## (10-10)-oriented trigonal Hf2ZrC3 surface in P-3m1, 8.6 Å film
MACE-MPA-0 (machine-learned potential) results
specific surface energy: 3.60 J/m^2

## MnAu4 in I4/m, (110) surface, 13.7 Å film
SevenNet-0 (machine-learned potential) results
specific surface energy: 0.77 J/m^2

## (110)-oriented W surface, 6.8 Å film
DFT (LDA) results
remark: doubtful: it includes the strain energy of another functional's geometry
specific surface energy: 3.74 J/m^2
measured: W (Im-3m): mean surface energy = 2.8 J/m² (solid-vapor surface)

## (111)-oriented cubic Mg3P2 surface in Pn-3m, 10.4 Å film
DFT-r2SCAN results
specific surface energy: 0.49 J/m^2

## (110)-oriented cubic NaLiSiH6 surface in F-43m, 10.0 Å film
PBE+D3(BJ) results
remark: doubtful: it includes the strain energy of another functional's geometry
specific surface energy: 0.54 J/m^2

## (110)-oriented cubic Ni2AuSn surface in Fm-3m, 6.5 Å film
DFT-PBE results
remark: doubtful: it includes the strain energy of another functional's geometry
specific surface energy: 0.91 J/m^2

## (001)-oriented C54 TiSi2 surface in Fddd, 4.3 Å film
DFT-PBEsol results
remark: doubtful: it includes the strain energy of another functional's geometry
specific surface energy: 2.14 J/m^2

## (001)-oriented monoclinic CoNiGeSi surface in P21/m, 5.9 Å film
DFT-PBEsol results
specific surface energy: 1.90 J/m^2

## (100)-oriented orthorhombic PdSi surface, 8.3 Å film
DFT-PBE results
specific surface energy: 1.55 J/m^2

## (11-20)-oriented trigonal Si2CGe surface in P3m1, 3.4 Å film
SevenNet-0 (machine-learned potential) results
specific surface energy: 0.67 J/m^2

## (10-10)-oriented 2H-AlP surface, 10.0 Å film
DFT-r2SCAN results
specific surface energy: 0.92 J/m^2

## (010)-oriented monoclinic Ba2LaNbO6 surface in C2/m, 6.1 Å film
DFT-PBEsol results
remark: doubtful: it includes the strain energy of another functional's geometry
specific surface energy: 1.00 J/m^2